Calculated properties

We ran DFT (PBEsol) on HfZrNb2O8 [Pm] (uniaxially strained by -1.5% along [001]) and found that its calculated bandgap is 0.00 eV.
We ran GFN1-xTB (tight binding) on AlB7N4P4 [Pmm2] and found that its calculated bandgap is 0.37 eV.